First-principles data

According to DFT (r2SCAN), γ-Nb4N3 has an energy of formation of -1.14 eV/atom.